First-principles data

At the CAM-B3LYP level, Ba1 Fe1 La1 O6 Sn1 (Pc, no. 7) (remark: not the ground state) shows a largest single-site spin moment (m_max) of 4.180 μ_B. According to HSE06, Co2AlInO8 (P-1) (on the lattice of Ir2AlInO8) has a largest single-site spin moment (m_max) of 0.692 μ_B.